Computed values

crystal & system & functional & remark & energy relative to the starting structure at path length s = 1.99 Å [meV per 5-atom cell] \\
\hline
1L Al2SSe2 (α-In2Se3 prototype, bottom→top Se-Al-S-Al-Se) & uniform P reversal with clamped lattice, initial state with the 4-coordinated metal below and the 6-coordinated metal above, s the all-atom path length & r²SCAN+rVV10 & not checked against measurements & 217.9 \\